DFT results

Task: estimate the PBEsol+D3(BJ) result for CuPt-ordered GaP0.5As0.5(11-20) surface (space group R3m) (7.8 Å slab).
Answer: conduction band minimum below the vacuum level 4.00 eV

Q: What does PW91 give for LaCuNCl (space group R3m)?
A: The volume per atom is 23.8 Å³ per atom.

Task: estimate the PBE result for ordered Ga0.5In0.5Sb(11-20) surface (space group P3m1) (6.8 Å slab).
Answer: ionization potential (IP) 4.89 eV

Task: estimate the LDA result for a V_Al^× center in scandium aluminate (ScAlO3) (space group R-3) (40-atom supercell).
Answer: total spin moment m_s of the cell 2.998 μB and largest single-site spin moment (m_max) 0.306 μB